Computed values

Within HISS, Mo₅Ni₂ (C2/m, No. 12) (at 6 GPa) is found to have a theoretical band gap of 0.00 eV.

RuCoCuAl (P4mm, No. 99) was studied in rMS-RPBEl (remark: doubtful: it includes the strain energy of another functional's geometry), where its formation energy equals -0.09 eV per atom.

Within r2SCAN, VCd3 (Pm-3m) (on the lattice of NbCd3) is found to have a magnetic moment of 0.75 μB per atom.

Within HSE06, CsCrSO₆ (P312, No. 149) (↑↑↓) is found to have a largest spin moment on one atom of 1.215 μB and an energy relative to the parallel start of -3.533 meV per Cr atom.

CrCoPt₆ (P4mm, No. 99) was studied in r2SCAN, where its density of states within about 0.4 eV of the Fermi level equals 0.990 states/eV per atom and its largest spin moment on one atom equals 3.254 μB.

δ-Sb₂Te (-3% axial strain in the [112̄0] direction) was studied in LDA, where its density of states within about 0.2 eV of the Fermi level equals 0.089 states/eV per atom.

Within Stillinger-Weber (force field), CdHg₃S₂Te₂ (R3m, No. 160) is found to have a bulk modulus of 51 GPa.

TiSn₃S₈ (P3m1, No. 156) was studied in SevenNet-l3i5+D3(BJ) (machine-learned potential), where its elastic constant C44 equals 8.38 GPa and its Poisson's ratio (Hill average) equals 0.277.